Q: What does r2SCAN + transition-state theory with r2SCAN vibrations give for the Al adatom on Al-terminated L12 Al3Zr(110) (ideal cut, lowest-energy termination) (remark: this method missed its lab check on pure metals' adatoms)?
A: The log10 of the single-defect diffusivity in the [001] direction in cm² s⁻¹ at 300 °C is -9.9, the log10 of the surface mass-transport diffusivity δD (cm³/s) at 100 °C along [001], stoichiometric crystal is -27.8, the log10 of the surface mass-transport diffusivity δD (cm³/s) at 300 °C along [001], stoichiometric crystal is -21.5 and the log10 of the surface mass-transport diffusivity δD (cm³/s) at 400 °C along [001], stoichiometric crystal is -19.8.

Q: What does RPBE + transition-state theory with r2SCAN vibrations give for the Co vacancy on Si-terminated fluorite CoSi2(311) (unreconstructed, termination with the lowest surface energy) (remark: the same calculation in r2SCAN missed its lab check on pure metals' adatoms; the vibrations may not be converged with the k-points; a lower path may exist; a lower form of the defect may exist; may depend on the cell's size; this ideal face wouldn't be stable in equilibrium)?
A: The log10 of the single-defect diffusivity in the [0-11] direction in cm² s⁻¹ at 300 °C is -10.2.

Q: What does r2SCAN + transition-state theory with r2SCAN vibrations give for aluminum-on-copper-site plus copper monovacancy pair in monoclinic CuAl in C2/m (cell_angle_beta 125) (remark: this method missed its lab check on diffusion in compounds; a lower path may exist)?
A: The log₁₀ of the defect's own diffusivity parallel to a (cm²/s, not multiplied by defect concentration) at 300 °C is -15.6.

Q: What does PBEsol + transition-state theory with r2SCAN vibrations give for an isolated surface vacancy on fcc-Al(210) (without surface reconstruction) (remark: the same calculation in r2SCAN missed its lab check on pure metals' adatoms; this ideal face wouldn't be stable in equilibrium)?
A: The log10 of the single-defect diffusivity in the [001] direction in cm² s⁻¹ at 300 °C is -6.5.

Task: estimate the r2SCAN + transition-state theory with r2SCAN vibrations result for an Al-site vacancy (V_Al) in orthorhombic Ni5Al3 in Cmmm (in the setting with a < b) (remark: this method missed its lab check on diffusion in compounds; a lower path may exist).
Answer: log₁₀ of the defect's own diffusivity parallel to a (cm²/s, not multiplied by defect concentration) at 300 °C -22.3

Q: What does RPBE + transition-state theory with r2SCAN vibrations give for Al vacancy in Al4Ca in I4/mmm (remark: the same calculation in r2SCAN missed its lab check on diffusion in compounds)?
A: The lg D of the migrating defect in the [001] direction (c axis), D in cm² s⁻¹, 300 °C is -4.0.

Task: estimate the r2SCAN + transition-state theory with r2SCAN vibrations result for an Al-site vacancy (V_Al) in trigonal Pt2Al3 in P-3m1 (remark: this method missed its lab check on diffusion in compounds).
Answer: log10 D_defect (cm²/s) at 300 °C, in-plane (⊥ c) -11.9

Task: estimate the RPBE + transition-state theory with r2SCAN vibrations result for the Pd surface vacancy on Fe2P-structured Pd2Si(11-21) with mixed Pd–Si termination (outermost atoms shifted to the lowest-energy configuration found without enlarging the as-cut cell) (remark: the same calculation in r2SCAN missed its lab check on pure metals' adatoms; the vibrations may not be converged with the k-points; the crystal distorts easily, so it may depend on the cell; may be far off, as the crystal is nearly unstable; the path runs obliquely to this direction).
Answer: log10 of the single-defect diffusivity in the [11-2] direction in cm² s⁻¹ at 300 °C -9.9, log10 of the surface mass-transport diffusivity δD (cm³/s) at 100 °C along [11-2], stoichiometric crystal -29.5, log10 of the surface mass-transport diffusivity δD (cm³/s) at 300 °C along [11-2], stoichiometric crystal -22.6 and log10 of the surface mass-transport diffusivity δD (cm³/s) at 400 °C along [11-2], stoichiometric crystal -20.7